First-principles data

titanium cobalt selenide TiCo₂Se₃ [P2₁/m], neutral Se-site vacancy (V_Se) (next to 2 Co and 2 Ti), 24-atom supercell by rVV10 → N(E) within ~0.4 eV of EF 0.919 states/eV per atom, spin polarisation near the Fermi level -17.14 %, M_tot per cell 7.214 μ_B, maximum spin magnetic moment on a single atom 1.203 μ_B
intermetallic Sr₂CaAu [Pnma] by r²SCAN+SOC → N(E) within ~0.4 eV of EF 0.852 states/eV per atom